Calculated properties

r²SCAN+rVV10//rev-vdW-DF2 run on the reaction Al(CH3)2I* → Al(CH3)I* + CH3* on Mo(111) (remark: this method puts whole depositions too far uphill) finished: reaction energy relative to isolated adsorbed species, without coadsorbate interactions = 0.02 eV
HSE06 run on α-Al2O3 (R-3c), vacancy of Al next to a vacancy of O, in its lowest form at each charge (remark: the supercell may bias an open shell's anisotropy; not checked against measurements) finished: thermodynamic transition level ε(+1/0) relative to the valence band maximum at a hydrostatic volumetric strain of -1.5% = 1.214 eV, thermodynamic transition level ε(+1/0) relative to the valence band maximum at a hydrostatic volumetric strain of +1.5% = 1.246 eV, ε(+1/0) − E_VBM at -2% biaxial (001) strain = 1.110 eV, ε(+1/0) − E_VBM at +2% biaxial (001) strain = 1.121 eV, ε(+1/0) − E_VBM for the lowest-energy orientation under [100] uniaxial stress at -1% strain = 1.194 eV, ε(+1/0) − E_VBM for the lowest-energy orientation under [100] uniaxial stress at +1% strain = 1.195 eV
detailed balance with unit sticking on optB88-vdW//rev-vdW-DF2 run on HF adsorbed on Mo/Si-terminated tetragonal MoSi2(110) (remark: the same calculation in rev-vdW-DF2 missed its lab check on binding energies) finished: desorption rate constant at 200 °C, log10(k/s⁻¹) = 10.9, desorption rate constant at 300 °C, log10(k/s⁻¹) = 11.5, desorption rate constant at 400 °C, log10(k/s⁻¹) = 11.8
r²SCAN+rVV10 run on Si(100)-p(2×2) + 6.8 Cl/nm², adsorbed on the bare buckled-dimer surface, 1.18 nm² supercell finished: initial-state mean Bader charge of the surface silicon atoms that go on to bond 1 added Cl = -0.01 e, mean QTAIM (Bader) atomic charge of surface Si in the modified surface, 1 added Cl attached = 0.74 e, initial mean bond distance to back-bonded Si neighbours, intact bonds, for surface Si that takes up 1 added Cl = 2.352 angstrom, post-modification average Si–Si back-bond distance (unbroken bonds) at surface Si sites with 1 added Cl = 2.377 angstrom
ωB97M-V/SMD//B3LYP-D4 run on fourth transition state in the aqueous cleavage of the Si-Si bond of SiF-Si under the dimer of a nine-atom cage cut from Si(100) and capped with H (a cluster model of silicon) by HF2⁻, 3 further explicit waters, etchant at 1 mol/L, associative path; at this point: 2 H transfers finished: q_IAO(central Si) = 1.24 e, q_IAO(leaving Si) = -0.26 e
r²SCAN+rVV10 run on one Al atom on free-standing pristine monolayer 1H-MoS2, at 2% biaxial tension, where it lands (remark: this method missed its lab check) finished: distance from the sheet's mid-plane = 3.25 angstrom
rev-vdW-DF2 run on solid SiCl4, molecular crystal, space group P21/c, 4 formula units per primitive cell, hypothetical packing copied from the Ge analogue finished: calculated density = 2.018 g/cc, unit-cell length along the unique axis = 6.314 angstrom, lowest optical phonon frequency at Γ = 34 1/cm
r²SCAN-D4/SMD//B3LYP-D4 run on HF-induced splitting of Si(OH)3-N(CH3)2 (SiCN model cluster) at its Si–N bond with H3O⁺ as co-reactant under aqueous conditions, microsolvated by 3 additional H2O, c(preassociated etchant) = 1 mol/L, associative path (remark: this method missed its lab check; ωB97M-V's Si-N barriers are far below those from measured etch rates) finished: Gibbs energy of activation at 25 °C taken as the largest increase from the reactants or any preceding minimum = 31.0 kJ mol⁻¹, log10 of the pseudo-first-order Eyring rate constant per bond in s⁻¹ at 25 °C and 1 mol/L preassociated etchant = 7.4
ωB97M-V//ωB97X-D3(BJ) run on gas-phase dissociation BMe(PH3)⁺ (rearranged) → BMe + PH3⁺ (remark: not checked against measurements; a structure keeps a stray imaginary mode) finished: ΔE of dissociation at 0 K = 4.19 eV
LAK on r²SCAN geometries run on amorphous InGaZnO4 generated with a cooling rate of 270 K/ps, O atom (bonded to 1 In, 1 Ga and 1 Zn; 1.53 Å from the defect) at interstitial H (charge +1; as a hydroxyl; nearest metals In at 2.4 Å, In at 2.6 Å, Zn at 2.8 Å, Zn at 2.8 Å and Ga at 2.8 Å) (remark: such values missed their lab check; a learned potential made the glass) finished: electric quadrupole coupling constant C_Q of the O-17 nucleus = 1.91 MHz
ωB97M-V/SMD//B3LYP-D4 with no outer waters run on aqueous [Cd(C2H4O7P2)(H2O)4]²⁻ ion, distorted octahedral, singlet, ligand bound by 2 phosphoryl O, protonated at alcohol O; ligand, in any protonation state: 1-hydroxyethane-1,1-diphosphonate finished: lowest Wiberg bond order from Cd to the ligand's phosphoryl O = 0.11, highest Wiberg bond order from Cd to the ligand's phosphoryl O = 0.14, lowest Cd–OH2 Wiberg bond index = 0.08, maximum Cd–OH₂ Wiberg bond index = 0.11
PBEsol run on tetragonal polymorph of HfO2 (P42/nmc), polar-phase (101) in-plane lattice, ε∥ = +3%, this phase in its lowest-energy epitaxial orientation (remark: not checked against measurements; the tetragonal cell is distorted, and is tetragonal only on average) finished: one third of the trace of the optical dielectric tensor = 5.08
transition-state theory on optB88-vdW//r²SCAN+rVV10 run on clean (110) surface of tungsten, reaction Mo(NtBu)2(NMe2)2 → Mo(NtBu)2(NMe2)* + NMe2* (Mo(NtBu)2(NMe2)2 = bis(tert-butylimido)bis(dimethylamido)molybdenum) at a full inhibitor layer of 3-hexyne (bound by hexyne → C6H9* + ½ H2; 3.4 per nm²), lateral cell area 1.48 nm², under 10 Pa of gas (remark: not checked against measurements; a higher saddle may lie on the way; a product has no bond to the surface, and might desorb; its electronic state is in doubt; the product can fall back, so it assumes a further step that takes 1 s; with estimated vibrations) finished: log10 of the net rate per site in s⁻¹ at 150 °C, ignoring competing reactions = -46.6, log10 of the net rate per site in s⁻¹ at 250 °C, ignoring competing reactions = -41.5, log10 of the net rate per site in s⁻¹ at 350 °C, ignoring competing reactions = -38.0
B2GP-PLYP-D3(BJ)//ωB97X-D3(BJ) run on gaseous OsOCl3⁻, singlet, anion of: trichlorooxoosmium finished: E(triplet) − E(singlet) = 0.40 eV
optB88-vdW//rev-vdW-DF2 run on cyclo[C(CH2CH3)(SiCl3)CHCHCHCH] adsorbed on Ni/Si-terminated NiSi(010) (axes b < a < c) (remark: the same calculation in rev-vdW-DF2 missed its lab check) finished: adsorbate binding energy (negative = attractive) = -2.11 eV, formation energy relative to CH4(g), SiH4(g), HCl(g) and H2(g) = 2.40 eV
RPBE on rescaled r²SCAN geometries run on ScAl (Pm-3m), interstitial H atom (H_i), energetically preferred site, H with 2 Al and 4 Sc neighbors, referenced to H2 gas (remark: not checked against measurements) finished: solution energy E_sol excluding zero-point energy = 0.39 eV, dissolution energy with r2SCAN zero-point correction = 0.40 eV